When Cs2PdCdBr6 (I4/mmm) is calculated with DFT (r2SCAN) (remark: doubtful: two programs disagree under PBEsol), the optical reflectivity at a wavelength of 589 nm is 18.76 %. When MgLi2SiS4 (Ama2) is calculated with DFT (r2SCAN) (remark: doubtful: it includes the strain energy of another functional's geometry), the relative energy vs. I-42m ordering is 201.8 meV per atom. We ran DFT (PBEsol) on CoW3 (Fm-3m) and found that its V/N is 14.5 Å³ per atom. We ran hybrid DFT (HSE06) on SrGaTaO5 (C2/c) (+0.75% axial strain in the [010] direction) and found that its maximum first-shell Ga–neighbour separation r_max is 1.848 Å and its mean lateral strain ε_lat is -0.224 %. We ran CAM-B3LYP on Te2O2SeS (Pm) (+2% biaxial strain in the (001) plane) and found that its E_onset (α = 10 μm⁻¹) is 5.362 eV, its optical reflectivity at a wavelength of 589 nm is 18.90 %, its optical constant n at 589 nm is 2.538, its optical extinction coefficient at a wavelength of 589 nm is 0.000, its optical constant n at 193 nm is 4.259 and its optical extinction coefficient at a wavelength of 193 nm is 1.712. When HfMo2S8 (P-3m1) is calculated with r2SCAN+D3(BJ), the heat of formation is -0.66 eV per atom. We ran WC on MgLa2GeO6 (R-3) and found that its theoretical VBM–CBM gap is 4.41 eV. We ran LAK on ordered TiS1.5Se0.25Te0.25 (P3m1) and found that its density of states N(E) averaged over approximately E_F ± 0.4 eV is 0.323 states/eV per atom. When Sn2C13Si (P3m1) is calculated with PET-OMat-S (machine-learned potential), the V/N is 9.4 Å³ per atom. When ZnZrO3 (R3c) is calculated with rigid-ion Morse (force field) (remark: without LO-TO splitting), the highest Γ-point phonon frequency is 866 cm^-1. We ran r2SCAN+D3(BJ) on sudovikovite (PtSe2) (+1% axial strain in the [11-20] direction) and found that its density of states N(E) averaged over approximately E_F ± 0.2 eV is 0.176 states/eV per atom, its average band velocity magnitude at E_F is 3.530 10⁵ m/s, its energy difference ΔE with respect to the unstrained lattice is 0.903 meV per atom and its axial stress under uniaxial loading (tensile positive) is 1.262 GPa. When CSe2 (P-3m1) is calculated with LAK (remark: doubtful: it includes the strain energy of another functional's geometry), the E − E(Pbcn) is 1039 meV per atom. We ran HSE06+D3(BJ) on NbVBr6 (P-31m) and found that its theoretical VBM–CBM gap is 1.23 eV. When LiYbMn2P2 (P-3m1) is calculated with DFT (PBEsol) (remark: not the ground state; doubtful), the density of states N(E) averaged over approximately E_F ± 0.2 eV is 1.552 states/eV per atom, the G_VRH is 83.27 GPa, the Young's modulus (Voigt–Reuss–Hill average) is 204.8 GPa, the stiffness matrix element C11 is 277.0 GPa, the stiffness matrix element C12 is 105.0 GPa and the stiffness matrix element C13 is 49.39 GPa. We ran GAM on FeZn5Cd (Ama2) and found that its density of states N(E) averaged over approximately E_F ± 0.4 eV is 0.525 states/eV per atom, its degree of spin polarisation around E_F is -49.36 % and its maximum site-projected spin moment is 2.271 μB. When TaHgCu (P4/nmm) is calculated with DFT (r2SCAN), the V/N is 17.3 Å³ per atom.